boron oxide (B2O3) in P41212, tetragonal / r²SCAN+rVV10 / ρ: 2.21 g/cm^3 / decomposition energy (negative if stable): 40 meV/atom / cohesive energy: 6.77 eV/atom [observed: B2O3 (amorphous, vitreous): density = 1.844 g/cm³ (298 K); B2O3 (phase not stated): cohesive energy = 3145.7 kJ/mol (298 K, standard enthalpy of atomisation)]
alpha-tellurium dioxide / r2SCAN / ρ: 5.86 g/cm^3 / cohesive energy: 3.71 eV/atom [observed: density = 5990 kg/m³ (tetragonal 422), cohesive energy = 3.57 eV per atom (heats of formation)]
KBe2H2F3 in P31m / r²SCAN+rVV10 / ρ: 2.05 g/cm^3 / cohesive energy: 4.14 eV/atom
Ba2CuHg in R3m, rhombohedral / r2SCAN / ρ: 5.50 g/cm^3 / decomposition energy (negative if stable): 77 meV/atom / cohesive energy: 2.36 eV/atom / Fermi-level density of states: 0.97 per eV per atom